With DFT-PBEsol, we obtain for trigonal CdTiTeO6 [P312] a volume of 12.3 Å³ per atom.